Simulation summary

Within r2SCAN+rVV10, ZnBaGeF₆ (space group P2₁/m) is found to have a net spin moment of 0.0 μB per atom.
CsGaTe2 (space group Immm) was studied in r2SCAN, where its net spin moment equals 0.0 μB per atom.
Within r2SCAN, LiScSiO4 (space group Pmn21) is found to have a net spin moment of 0.0 μB per atom.
Within r2SCAN, LaBaKI₆ (space group P3̄1c) is found to have a net spin moment of 0.0 μB per atom.